tetragonal Hf<sub>3</sub>TiO<sub>8</sub> in I-42m, no. 121
functional: PBE
remark: doubtful: it includes the strain energy of another functional's geometry
formation energy: -3.4 eV/atom

rhombohedral NaLiTaNbO<sub>6</sub> in R3, no. 146
functional: PBE
formation energy: -2.6 eV/atom

tetragonal La<sub>2</sub>Y<sub>2</sub>ScAl<sub>3</sub>O<sub>12</sub> in P-4, no. 81
functional: PBE
remark: doubtful: it includes the strain energy of another functional's geometry
formation energy: -3.3 eV/atom

monoclinic Sc<sub>2</sub>AlN<sub>3</sub> in C2/m, no. 12
functional: PET-OMat-S (machine-learned potential)
formation energy: -1.6 eV/atom

Na2CdSiO4 in Pmm2
functional: PBEsol
formation energy: -1.7 eV/atom

HfSnSe2S2 in P1
functional: TPSS
remark: doubtful: it includes the strain energy of another functional's geometry
formation energy: -0.8 eV/atom

cubic Ca<sub>2</sub>OsH<sub>6</sub> in Fm-3m, no. 225
functional: PBEsol
formation energy: -0.7 eV/atom

rhombohedral Na<sub>3</sub>LiBr<sub>3</sub>Cl in R3m, no. 160
functional: PET-OMat-S (machine-learned potential)
formation energy: -1.7 eV/atom

PbSiS3 in R3c
functional: RPBE
remark: doubtful: it includes the strain energy of another functional's geometry
formation energy: -0.4 eV/atom

rhombohedral CdCrTe<sub>2</sub> in R3m, no. 160
functional: MACE-MPA-0 (machine-learned potential)
formation energy: -0.2 eV/atom

monoclinic Cd<sub>5</sub>HgS<sub>3</sub>TeSe<sub>2</sub> in Pm, no. 6
functional: PET-OMAD-S+D3(BJ) (machine-learned potential)
formation energy: -0.5 eV/atom

CsCrCl3 in C2/m
functional: r2SCAN
remark: not the ground state
formation energy: -1.8 eV/atom